Calculated properties

Within r²SCAN, Sr2LuRuO6 double perovskite is found to have a ΔE to next VB (same spin) of 0.12 eV.
Within r²SCAN+U, Ba3NiTa2O9 (P-3m1) is found to have a Pugh's ratio B/G of 1.77, a longitudinal sound velocity of 5.82 km/s, a transverse sound velocity of 3.30 km/s, an average acoustic velocity of 3.67 km/s, a Debye temperature of 458 K and a minimum lattice thermal conductivity κ_min of 1.2 W m⁻¹ K⁻¹.
RbMnNpBr6 (P-31c, trigonal) was studied in r²SCAN+U+rVV10 shifted to the HSE06 gap, where its refractive index n (λ → ∞) equals 1.73, its clamped-ion dielectric permittivity ε(∞) equals 2.99, its real part of the complex refractive index at 589 nm equals 1.76, its static electronic birefringence equals 0.042, its optical birefringence at 589 nm equals 0.050 and its νd equals 36.
Rh3Te2 (P2_1/m, monoclinic) was studied in r²SCAN, where its width of the photon-energy range with hyperbolic dispersion equals 0.00 eV and its average interband ε₂ between 800 and 2500 nm equals 33.
LaPtGa3 (I-4m2, tetragonal) was studied in r²SCAN, where its ε1 at 633 nm equals 1.7 and its optical dielectric constant (imaginary part, 633 nm) equals 19.
Within r²SCAN, ordered MnGa0.5Al0.5 (P4/mmm, tetragonal) is found to have an imaginary part of the interband dielectric function at 3 eV of 15 and an imaginary part of the interband dielectric function at 5 eV of 8.9.
Within r²SCAN+SOC, La2TaO4Cl3 (Pmmn, orthorhombic) is found to have a magnitude of the valence-band spin splitting of 0.00 meV, a linear spin-splitting coefficient for holes of 0.00 eV Å, a magnitude of the conduction-band spin splitting of 0.00 meV and a CB spin-splitting coefficient α of 0.00 eV Å.
RbUIrO6 (Imma, orthorhombic) was studied in HSE, where its computed minimum direct energy gap equals 1.15 eV.